Calculated properties

1. GeNb2O6 [R3m]: r2SCAN K$_0$ 64 GPa
2. lithium lutetium iridium oxide LiLu$_2$IrO$_6$ [P2$_1$/c, no. 14]: r2SCAN E$_{hull}$ 24 meV per atom, cohesion energy 6.00 eV/atom, mass density 9.80 g/cm³, formation energy per atom including spin-orbit coupling -2.570 eV/atom, SOC-corrected cohesive energy 5.91 eV/atom
3. V-Mn-Ni-Pt compound VMnNiPt [Pmmm, no. 47]: r2SCAN average Bader volume of V 10.0 Å3, average Bader volume of Mn 10.9 Å3, average Bader volume of Ni 12.3 Å3, average Bader volume of Pt 19.4 Å3
4. ilmenite-type LiTaO3 [R-3]: r2SCAN principal component of the electric field gradient at the lithium site 0.066 ×10²¹ V/m², asymmetry parameter of the electric field gradient at Li 0.00, absolute value of the nuclear quadrupole coupling constant of lithium 0.063 MHz, highest nuclear quadrupole resonance frequency of lithium 0.032 MHz, principal component of the electric field gradient at the tantalum site 17.3 ×10²¹ V/m², asymmetry parameter of the electric field gradient at Ta 0.00
5. La-Mn-Zn compound LaMnZn$_{11}$ [C2/m, no. 12]: r2SCAN 3d-projected electron count per Zn site in the occupied bands 10, barycentre of the filled part of the Zn 3d band referenced to the Fermi energy -7.66 eV
6. chromium protactinium chloride CrPaCl$_6$ [C2/m, no. 12]: HSE06 calculated VBM–CBM gap 2.78 eV
7. Y$_6$CO$_2$N$_2$ [C2/m, no. 12]: r2SCAN elastic tensor component C$_{11}$ 234 GPa, elastic tensor component C$_{12}$ 70.1 GPa, elastic tensor component C$_{13}$ 61.2 GPa, elastic tensor component C$_{22}$ 258 GPa, elastic tensor component C$_{23}$ 69.8 GPa, elastic tensor component C$_{33}$ 265 GPa
8. calcium yttrium magnesium telluride Ca$_3$Y$_3$MgTe$_8$ [R-3m, no. 166]: r2SCAN+rVV10 ε$_2$^inter(0.5 eV) 0.14, ε$_2$^inter(0.75 eV) 0.04, ε$_2$^inter(1 eV) 0.42, ε$_2$^inter(1.25 eV) 0.78, ε$_2$^inter(1.5 eV) 0.19, ε$_2$^inter(2 eV) 0.42
9. GeSb4Te6S [P-3m1]: r2SCAN+rVV10 CBM effective mass 0.22 m_0
10. NbRhPt2 [P4/mmm]: r2SCAN principal component of the electric field gradient at the niobium site -0.28 ×10²¹ V/m², asymmetry parameter of the electric field gradient at Nb 0.00, absolute value of the nuclear quadrupole coupling constant of niobium 2.17 MHz, highest nuclear quadrupole resonance frequency of niobium 0.361 MHz, principal component of the electric field gradient at the rhodium site -3.83 ×10²¹ V/m², asymmetry parameter of the electric field gradient at Rh 0.00
11. Ti-W-Zn compound Ti$_2$WZn [P4/mmm, no. 123]: r2SCAN Ti-3d N(E$_F$) per eV per Ti atom 1.19, W-5d N(E$_F$) per eV per W atom 0.67, Zn-3d N(E$_F$) per eV per Zn atom 0.034
12. HfGe$_2$ (hafnium digermanide) [Cmcm, no. 63]: r2SCAN optical reflectivity R at 450 nm 53 %, optical reflectivity R at 550 nm 56 %, optical reflectivity R at 633 nm 57 %, optical reflectivity R at 650 nm 58 %